DFT results

| Formula | Theory | Drive-in length [nm] | R$_s$ [Ω/sq] | Junction steepness [nm/decade] | Active surface doping concentration [10¹⁹ cm⁻³] |
|---|---|---|---|---|---|
| 20 nm P-doped Si layer (1×10²¹ cm⁻³) on a substrate doped with B (1×10¹⁸ cm⁻³) after annealing at 1250 °C for 0.003 s | VASP (r²SCAN) with the Fermi model | 14.7 | 182 | 1.19 | 33.8 |
| 20-nm-thick silicon film containing 4×10²⁰ arsenic atoms/cm³ on a wafer with 1×10¹⁷ gallium atoms/cm³ after heat treatment at 1250 °C for 0.02 seconds | Our DFT code (PBEsol) | 4.88 | 280 | 0.475 | 22.2 |